First-principles data

1. Sn₂Ge₃S₂Se₃ [Cm, No. 8], neutral Ge on the Se site (site 3 of 3), 30-atom simulation cell, with respect to the elemental phases: HSE06 (remark: doubtful: it includes the strain energy of another functional's geometry) formation energy 1.59 eV